Crystal & Space group & Functional & Remark & Result \\
\hline
Cr3C2(001) (Pnma)/CdSe(10-10) (P63mc) junction & - & r²SCAN+rVV10 & - & closest atomic contact across the interface 2.45 Å; interfacial dipole shift -0.0593 eV \\
P63/mcm Ti5Si3(10-10) on P63/mmc Zr(10-11) & - & r²SCAN+rVV10 & - & interface separation energy 4.00 J/m^2; closest atomic contact across the interface 2.72 Å; ΔΦ (film relative to the substrate) -0.170 eV \\
film of Cd(0001) on Y2SiO5(001) (X2 oxyorthosilicate type) & - & r²SCAN+rVV10 & - & equilibrium interfacial distance d0 2.56 Å \\
Na(110) (Im-3m)/ScGe2(021) (Cmcm) junction & - & r²SCAN+rVV10 & - & interface separation energy 1.32 J/m^2; closest atomic contact across the interface 2.87 Å; ΔΦ (film relative to the substrate) -1.76 eV \\
Pnnm PtGe2(101) on P63/mmc BN(0001) & - & r²SCAN+rVV10 with HSE06 band edges & this method failed a lab check: a barrier's change between two metals on one substrate & n-type barrier height 3.04 eV; p-type barrier height 2.48 eV \\
CaAg(010) (Cmcm)/SrCO3(001) (Pnma) junction & - & r²SCAN+rVV10 & - & closest atomic contact across the interface 2.32 Å; interfacial dipole shift 2.66 eV \\
Im-3 IrP3(100) on P-43m Cu3TaS4(100) & - & r²SCAN+rVV10 & - & closest atomic contact across the interface 2.31 Å \\
AuTl2 & I4/mcm, No. 140 & DFT-r2SCAN & the crystal is unstable & energy liberated by reaction with solid Al 0.77 eV per Al atom \\
ZnSnAs2(110) (I-42d)/As2Te3(201) (C2/m) junction & - & r²SCAN+rVV10 & - & interface separation energy 0.348 J/m^2; closest atomic contact across the interface 2.62 Å; interfacial dipole shift 0.396 eV \\
KLaS2(10-11) (R-3m)/CuInS2(110) (I-42d) & - & r²SCAN+rVV10 with HSE06 band edges & - & valence band offset Ev(film) − Ev(substrate) -1.16 eV; conduction band offset Ec(film) − Ec(substrate) 1.10 eV \\
CuGeAs2 & I-42d, No. 122 & DFT-r2SCAN & - & formation energy from the elements -0.02 eV/atom \\
junction between InP and Al0.625Ga0.375As0.8125Sb0.1875, strained to InP (001) & - & HSE06 with spin–orbit coupling & - & valence band offset Ev(first layer) − Ev(second layer) -0.420 eV; calculated bandgap of the first layer 1.38 eV \\
film of Ga(010) on Ta2O5(100) (B-type pentoxide type) & - & r²SCAN+rVV10 & this method failed a lab check: a work of adhesion's change between two substrates & work of interfacial separation per unit area 0.690 J/m^2; work of adhesion (capped at twice the metal surface energy) 0.691 J/m^2; Young contact angle θY 119 degrees \\
PbTe(100) (Fm-3m)/TiO2(100) (P42/mnm) & - & r²SCAN+rVV10 with HSE06 band edges & - & valence band offset Ev(film) − Ev(substrate) 3.06 eV; conduction band offset Ec(film) − Ec(substrate) 0.0749 eV \\
Sr2PdO3(001) (Immm)/Si(110) (Fd-3m) & - & r²SCAN+rVV10 with HSE06 band edges & - & valence band offset Ev(film) − Ev(substrate) -0.785 eV; conduction band offset Ec(film) − Ec(substrate) 0.129 eV \\
AlSb(110) (F-43m)/InP(100) (F-43m), lattice match 2 & - & r²SCAN+rVV10 with HSE06 band edges & - & valence band offset Ev(film) − Ev(substrate) 0.590 eV; conduction band offset Ec(film) − Ec(substrate) 0.762 eV \\